First-principles data

1. free-standing (110) slab of polar orthorhombic (Pca21) Hf0.5Zr0.5O2 with 8 cation layers, polarization along c, alternating Hf/Zr cation planes, 37 Å² surface cell with 3 O added per face in a peroxo configuration: r2SCAN+rVV10 (remark: not checked against measurements) separation of cation layers 7 and 8 (layer 1 at the face with the higher vacuum level) 1.646 Å
2. free-standing (101) slab of polar orthorhombic (Pca21) ZrO2 with 10 cation layers, bulk P ∥ c, clean slab, +/− faces set by P as cut: r2SCAN+rVV10 (remark: not checked against measurements; the film left that phase as it relaxed, and what it became depends on the search) interlayer separation Δz between cation planes 7 and 8 (plane 1 at the positive polar surface) 1.525 Å, interlayer separation Δz between cation planes 8 and 9 (plane 1 at the positive polar surface) 2.207 Å, interlayer separation Δz between cation planes 9 and 10 (plane 1 at the positive polar surface) 1.333 Å
3. free-standing (111) slab of polar orthorhombic (Pca21) HfO2 with 8 cation layers, polar axis along c, in-plane lattice parameters relaxed, areas refer to the as-cut cell, clean surfaces: r2SCAN+rVV10 (remark: not checked against measurements) interlayer separation Δz between cation planes 7 and 8 (plane 1 at the positive polar surface) 2.962 Å